First-principles data

| crystal | system | theory | remark | mean absolute ¹⁷O NQCC (C_Q) of 32 oxygen sites [MHz] | minimum absolute nuclear quadrupole coupling constant C_Q of oxygen-17 among 32 sites [MHz] | ¹⁷O C_Q magnitude (max of 32 sites) [MHz] | ¹⁷O NQCC (C_Q) magnitude scatter (1σ, N = 32 sites) [MHz] | average magnitude of C_Q = e²qQ/h for ¹⁷O over the 5 sites with a bonding environment of 1 Ga and 1 Zn [MHz] | size of the quadrupole coupling C_Q of ¹⁷O (mean over the 3 sites where it's bonded to 2 In) [MHz] |
|---|---|---|---|---|---|---|---|---|---|
| amorphous InGaZnO4 of low density (5.53 g/cm³) | hydroxyl's O at interstitial H (charge -1; with two electrons trapped on metals) | HSE06 on r²SCAN geometries | such values missed their lab check; a learned potential made the glass; some sites may ionize in a larger cell; some sites aren't minima in HSE06; most sites include a lasting rearrangement of the glass; most sites are probably less stable than at charge +1 | 5.93 | 3.87 | 7.38 | 0.90 | 6.66 | 5.90 |